Simulation summary

crystal; space group; method; result
POI₂Br; C2/m, #12; rev-vdW-DF2; "ρ_calc 3.81 g/cm³; energy relative to the most stable decomposition products 80 meV/atom"
Ag3O4; P21/c; DFT (PBE); "ρ_calc 6.60 g/cm³; energy relative to the most stable decomposition products 57 meV/atom; cohesive energy E_c 2.90 eV atom⁻¹; N(E_F) 0.60 per eV per atom"